DFT results

diamond cubic Si (Fd-3m), N_{Si}–Au_{Si} pair, net spin 2 μB at charge 0 and 1 μB at charge -1
functional: r2SCAN
remark: the spin is unsure
ΔQ (0/-1): 2.19 amu^½ Å
maximum displacement of any atom between the q = 0 and q = -1 geometries: 0.11 Å

4H-SiC, H_{i}–V_{C} pair, on the quasi-cubic site of C, net spin 0 μB at charge +1 and 1 μB at charge 0
functional: r2SCAN
ΔQ (+1/0): 1.12 amu^½ Å
maximum displacement of any atom between the q = +1 and q = 0 geometries: 0.11 Å

wurtzite AlN (P63mc), Mg on Al's site, net spin 1 μB at charge 0 and 0 μB at charge -1
functional: r2SCAN
ΔQ (0/-1): 0.79 amu^½ Å
maximum displacement of any atom between the q = 0 and q = -1 geometries: 0.07 Å

monoclinic HfO2, Al_{Hf}–Al_{Hf} pair, net spin 2 μB at charge +2 and 1 μB at charge +1
functional: HSE06
remark: the same atoms are lower as another defect
ΔQ (+2/+1): 3.40 amu^½ Å
maximum displacement of any atom between the q = +2 and q = +1 geometries: 0.30 Å

twofold-coordinated O with a dangling bond (bonded to two Hf) near the a-HfO2/monolayer-MoS2 interface, 1.2 Å into the amorphous HfO2 from interface 1
functional: HSE06+D3(BJ)
remark: one site in one model; a metastable level; the glass itself may hold the carrier; this method missed its lab check; includes rebonding
ΔQ (0/-1): 9.2 amu^½ Å